With r2SCAN+rVV10, we obtain for (cyclopentadienyl)tris(dimethylamido)hafnium adsorbed on NH2-functionalized α-cristobalite SiO2(101) (4.9 groups nm⁻²) (1.63 nm² cell) (remark: not checked against measurements; the slab has a lower form; the surface is metastable, as it has a lower form) an energy of molecular adsorption, with negative values meaning bound of -0.91 eV.
Calculations on H2 adsorbed on amorphous WO3 with 4.1 OH per nm² (a model of tungsten's native oxide), carrying the product of O-H* + MoCp2H2 → O-MoH2(C5H5)* + CpH (1.46 nm² cell) with HSE06-D3(BJ)//r2SCAN+rVV10 (remark: not checked against measurements; one patch of a glass that a learned potential made) yield an energy of molecular adsorption, with negative values meaning bound of -0.13 eV.
Calculations on MoCl5 adsorbed on a full inhibitor layer of (dimethylamino)trimethylsilane (bound by SiMe3(NMe2) → SiC5H14N* + ½ H2; 2.0 per nm²), less one molecule per cell, on clean copper (100) surface (1.01 nm² cell) with r2SCAN+rVV10 (remark: not checked against measurements) yield an energy of molecular adsorption, with negative values meaning bound of -4.73 eV.
With rev-vdW-DF2//r2SCAN+rVV10, we obtain for Si2Cl6 adsorbed on a full inhibitor layer of butanethiol (bound by BuSH → C4H9S* + ½ H2; 5.6 per nm²), less one molecule per cell, on bare TiN(100) (1.78 nm² cell) (remark: not checked against measurements; the reference layer relaxed to a lower form) an energy of molecular adsorption, with negative values meaning bound of -0.41 eV.
With optB88-vdW//r2SCAN+rVV10, we obtain for bis(cyclopentadienyl)ruthenium adsorbed on W(110), with half a layer of O in threefold hollows (2×1) (1.13 nm² cell) (remark: not checked against measurements) an energy of molecular adsorption, with negative values meaning bound of -0.76 eV.
Calculations on tetraisopropoxohafnium adsorbed on a full inhibitor layer of (dimethylamino)trimethylsilane (bound by SiMe3(NMe2) + H* → SiC3H9* + C2H7N; 2.5 per nm²) on amorphous HfO2 with 6.7 OH/nm² (1.19 nm² cell) with rev-vdW-DF2//r2SCAN+rVV10 (remark: not checked against measurements; crowded by its periodic images; one patch of a glass that a learned potential made) yield an energy of molecular adsorption, with negative values meaning bound of -0.88 eV.
Calculations on MoCl5 adsorbed on a full inhibitor layer of aniline (bound by aniline → C6H6N* + ½ H2; 2.4 per nm²) on clean tantalum (110) surface (1.23 nm² cell) with optB88-vdW//r2SCAN+rVV10 (remark: not checked against measurements; the adsorbed precursor is ionized, so this holds only at about one per cell) yield an energy of molecular adsorption, with negative values meaning bound of -2.27 eV.
With optB88-vdW//r2SCAN+rVV10, we obtain for trihydrido(trimethylamine)aluminium adsorbed on a full inhibitor layer of butanethiol (bound by BuSH → C4H9S* + ½ H2; 5.7 per nm²) on clean ruthenium (0001) surface (1.57 nm² cell) (remark: not checked against measurements) an energy of molecular adsorption, with negative values meaning bound of -0.43 eV.